- scandium nitride in Fm-3m, in shear on (110) along [1-10], other stresses relaxed: DFT (r2SCAN) length of the most stretched Sc–N bond at 0% shear strain 2.249 Å, length of the most stretched Sc–N bond at 1.4% shear strain 2.265 Å, length of the most stretched Sc–N bond at 3.5% shear strain 2.291 Å